DFT results

Mo1 S1 Te1 (#186) by r2SCAN+rVV10 => lattice strain on going from bulk to free-standing monolayer 0.0 %, stacking period per layer in the parent crystal 6.58 angstrom, distance of closest approach between atoms of different layers 3.76 angstrom
Hf2 N2 O1 (#1), Va_Hf center, site 1a at 0.53 0.76 0.72, in the growth that favours it most by r2SCAN with HSE06 band edges => defect formation energy with E_F halfway between the VBM and CBM 6.54 eV